{"formula": "1T-palladium diselenide", "sg": "P-3m1, #164", "xc": "r²SCAN-L", "mean density of states in a window of roughly ±0.2 eV centred on EF [states/eV per atom]": 0.405}
{"formula": "W2N", "sg": "P63/mmc", "case": "+1.6% biaxial strain in the (0001) plane", "xc": "r2SCAN", "mean density of states in a window of roughly ±0.2 eV centred on EF [states/eV per atom]": 0.637, "strain-induced change in total energy [meV atom⁻¹]": 14.23, "mean biaxial stress (tension positive) [GPa]": 11.42}
{"formula": "AgPdZr4", "sg": "Cmmm, #65", "xc": "AM05", "mean density of states in a window of roughly ±0.2 eV centred on EF [states/eV per atom]": 0.554}
{"formula": "NbPd5Zn", "sg": "P4/mmm, #123", "xc": "r2SCAN", "mean density of states in a window of roughly ±0.2 eV centred on EF [states/eV per atom]": 0.181}
{"formula": "In4IrLa2Pd", "sg": "Amm2, #38", "xc": "HSE12+SOC", "mean density of states in a window of roughly ±0.2 eV centred on EF [states/eV per atom]": 0.460}
{"formula": "CoHfMoZr", "sg": "P4mm, #99", "case": "lattice parameters set to HfZrMoRh values", "xc": "PBEsol", "mean density of states in a window of roughly ±0.2 eV centred on EF [states/eV per atom]": 0.939, "mean Fermi speed [10⁵ m/s]": 3.147, "spin polarisation near the Fermi level [%]": -9.86, "largest atomic spin magnetic moment [Bohr magnetons]": 0.542}
{"formula": "GeNiZr", "sg": "P-62m, #189", "xc": "HSE06", "mean density of states in a window of roughly ±0.2 eV centred on EF [states/eV per atom]": 0.277}
{"formula": "AsGa2N", "sg": "R3m, #160", "case": "at 3 gigapascals", "xc": "SCAN", "mean density of states in a window of roughly ±0.2 eV centred on EF [states/eV per atom]": 0.110}